Calculated properties

β-Ga2O3 (C2/m), Be on Ga's site next to S on O's site, charge +3, on the O site with 4 Ga at 1.87 to 2.07 Å and the Ga site with 6 O at 1.94 to 2.07 Å, atom: Be with 3 O at 1.58 to 1.65 Å and 1 S at 2.12 Å, part of the defect | PBEsol ΔSCF on r2SCAN geometries (remark: such values missed their lab check, which had only other elements) | core-level Be 1s binding-energy shift (relative to Be on Ga's site at charge -1): 1.61 eV